4H-SiC, interstitial Ca (Caᵢ) diffusion, path: the lowest for long-range travel within one plane, charge +2 by DFT-r2SCAN (remark: a rival form or path lies close; not checked against measurements) => lowest principal value of the saddle's elastic dipole less the ground state's orientation average (positive if it expands the crystal) -1.6 eV, middle principal value of the saddle's elastic dipole less the ground state's orientation average (positive if it expands the crystal) 0.1 eV, highest principal value of the saddle's elastic dipole less the ground state's orientation average (positive if it expands the crystal) 22.1 eV
fcc Ir [#225], migration of the Ag_Ir–V_Ir pair, path: the lowest for long-range travel by DFT-r2SCAN (remark: the same calculation in PBEsol missed its lab check) => lowest principal value of the saddle's elastic dipole less the ground state's orientation average (positive if it expands the crystal) -2.5 eV, middle principal value of the saddle's elastic dipole less the ground state's orientation average (positive if it expands the crystal) 6.8 eV, highest principal value of the saddle's elastic dipole less the ground state's orientation average (positive if it expands the crystal) 20.4 eV
wurtzite GaN [P63mc], La migration by the vacancy mechanism, path: the lowest for long-range travel within one plane, on Ga's site, paired with a vacancy of Ga, charge -3 by DFT-PBEsol (remark: a rival form or path lies close; not checked against measurements) => lowest principal value of the saddle's elastic dipole less the ground state's orientation average (positive if it expands the crystal) -4.6 eV, middle principal value of the saddle's elastic dipole less the ground state's orientation average (positive if it expands the crystal) 1.0 eV, highest principal value of the saddle's elastic dipole less the ground state's orientation average (positive if it expands the crystal) 11.7 eV
c-Si, interstitial Ni (Niᵢ) diffusion, path: the lowest for long-range travel, charge 0 by DFT-PBEsol (remark: a rival form or path lies close; the same calculation in r2SCAN missed its lab check) => lowest principal value of the saddle's elastic dipole less the ground state's orientation average (positive if it expands the crystal) -2.4 eV, middle principal value of the saddle's elastic dipole less the ground state's orientation average (positive if it expands the crystal) -1.8 eV, highest principal value of the saddle's elastic dipole less the ground state's orientation average (positive if it expands the crystal) -1.6 eV
A-La₂O₃, migration of the B_La–V_La pair, path: the lowest for long-range travel within one plane, charge -3 by DFT-r2SCAN (remark: a rival form or path lies close; not checked against measurements) => lowest principal value of the saddle's elastic dipole less the ground state's orientation average (positive if it expands the crystal) -14.1 eV, middle principal value of the saddle's elastic dipole less the ground state's orientation average (positive if it expands the crystal) -7.1 eV, highest principal value of the saddle's elastic dipole less the ground state's orientation average (positive if it expands the crystal) 4.8 eV
alpha-Al2O3 [R-3c], N migration by the vacancy mechanism, path: the lowest for long-range travel, on O's site, paired with a vacancy of O, charge -1 by DD-r²SCAN (remark: a rival form or path lies close; not checked against measurements) => lowest principal value of the saddle's elastic dipole less the ground state's orientation average (positive if it expands the crystal) 2.4 eV, middle principal value of the saddle's elastic dipole less the ground state's orientation average (positive if it expands the crystal) 9.7 eV, highest principal value of the saddle's elastic dipole less the ground state's orientation average (positive if it expands the crystal) 13.6 eV
m-ZrO₂, interstitial In (Inᵢ) diffusion, path: the lowest for long-range travel within one plane, charge +3 by DFT-PBEsol (remark: a rival form or path lies close; not checked against measurements) => lowest principal value of the saddle's elastic dipole less the ground state's orientation average (positive if it expands the crystal) 6.1 eV, middle principal value of the saddle's elastic dipole less the ground state's orientation average (positive if it expands the crystal) 10.8 eV, highest principal value of the saddle's elastic dipole less the ground state's orientation average (positive if it expands the crystal) 16.3 eV
cubic Y2O3 [Ia-3], Li migration by the interstitial mechanism, path: the lowest for long-range travel, charge +1 by DFT-HSE06 (remark: not checked against measurements) => lowest principal value of the saddle's elastic dipole less the ground state's orientation average (positive if it expands the crystal) -4.1 eV, middle principal value of the saddle's elastic dipole less the ground state's orientation average (positive if it expands the crystal) -3.2 eV, highest principal value of the saddle's elastic dipole less the ground state's orientation average (positive if it expands the crystal) -0.3 eV
beta-Ga₂O₃ [#12], interstitial Sn (Snᵢ) diffusion, path: the lowest for long-range travel along one line, charge +2 by DFT-HSE06 (remark: a rival form or path lies close; not checked against measurements) => lowest principal value of the saddle's elastic dipole less the ground state's orientation average (positive if it expands the crystal) -10.4 eV, middle principal value of the saddle's elastic dipole less the ground state's orientation average (positive if it expands the crystal) 4.8 eV, highest principal value of the saddle's elastic dipole less the ground state's orientation average (positive if it expands the crystal) 11.2 eV
wurtzite AlN [P63mc], Ga migration by the interstitial mechanism, path: the lowest for long-range travel within one plane, charge +1 by DFT-HSE06 (remark: a rival form or path lies close; not checked against measurements) => lowest principal value of the saddle's elastic dipole less the ground state's orientation average (positive if it expands the crystal) -1.1 eV, middle principal value of the saddle's elastic dipole less the ground state's orientation average (positive if it expands the crystal) 2.2 eV, highest principal value of the saddle's elastic dipole less the ground state's orientation average (positive if it expands the crystal) 5.5 eV
rock-salt TiN [Fm-3m], In migration by the vacancy mechanism, path: the lowest for long-range travel, on Ti's site, paired with a vacancy of Ti by RPBE (remark: a rival form or path lies close; not checked against measurements) => lowest principal value of the saddle's elastic dipole less the ground state's orientation average (positive if it expands the crystal) 4.6 eV, middle principal value of the saddle's elastic dipole less the ground state's orientation average (positive if it expands the crystal) 7.0 eV, highest principal value of the saddle's elastic dipole less the ground state's orientation average (positive if it expands the crystal) 24.7 eV
HfSiO4 [I41/amd], In migration by the interstitial mechanism, path: the lowest for long-range travel along one line, charge +3 by DFT-r2SCAN (remark: a rival form or path lies close; not checked against measurements) => lowest principal value of the saddle's elastic dipole less the ground state's orientation average (positive if it expands the crystal) -21.3 eV, middle principal value of the saddle's elastic dipole less the ground state's orientation average (positive if it expands the crystal) 4.8 eV, highest principal value of the saddle's elastic dipole less the ground state's orientation average (positive if it expands the crystal) 6.6 eV
c-BN, interstitial C (Cᵢ) diffusion, path: the lowest for long-range travel, charge +2 by DFT-HSE06 (remark: not checked against measurements) => lowest principal value of the saddle's elastic dipole less the ground state's orientation average (positive if it expands the crystal) -12.0 eV, middle principal value of the saddle's elastic dipole less the ground state's orientation average (positive if it expands the crystal) -3.8 eV, highest principal value of the saddle's elastic dipole less the ground state's orientation average (positive if it expands the crystal) 18.9 eV
Rh [Fm-3m], O migration by the interstitial mechanism, path: the lowest for long-range travel by DFT-PBEsol (remark: this method missed its lab check) => lowest principal value of the saddle's elastic dipole less the ground state's orientation average (positive if it expands the crystal) -6.9 eV, middle principal value of the saddle's elastic dipole less the ground state's orientation average (positive if it expands the crystal) 5.1 eV, highest principal value of the saddle's elastic dipole less the ground state's orientation average (positive if it expands the crystal) 5.1 eV
body-centered cubic Nb, interstitial O (Oᵢ) diffusion, path: the lowest for long-range travel by RPBE (remark: an unconfirmed saddle; the same calculation in PBEsol missed its lab check) => lowest principal value of the saddle's elastic dipole less the ground state's orientation average (positive if it expands the crystal) 1.1 eV, middle principal value of the saddle's elastic dipole less the ground state's orientation average (positive if it expands the crystal) 4.4 eV, highest principal value of the saddle's elastic dipole less the ground state's orientation average (positive if it expands the crystal) 4.4 eV
zinc-blende AlAs [#216], interstitial H (Hᵢ) diffusion, path: the lowest for long-range travel, charge +1 by DFT-HSE06 (remark: not checked against measurements) => lowest principal value of the saddle's elastic dipole less the ground state's orientation average (positive if it expands the crystal) -6.7 eV, middle principal value of the saddle's elastic dipole less the ground state's orientation average (positive if it expands the crystal) -1.7 eV, highest principal value of the saddle's elastic dipole less the ground state's orientation average (positive if it expands the crystal) -1.5 eV